At the r2SCAN level, argyrodite-type Ag7AsS6 shows a net magnetic moment μ of 0.00 Bohr magnetons per atom.
At the r2SCAN level, V4CrRu (space group Cmmm, No. 65) shows a compression modulus of 239 GPa.
At the r2SCAN level, the (110) Ti5Cu3 surface (space group P4/mmm, No. 123) shows a γ_surf of 1.94 J/m^2.
According to HSE06, Ba6Mg11F34 (space group P-1, No. 2) has a calculated E_gap of 9.04 eV.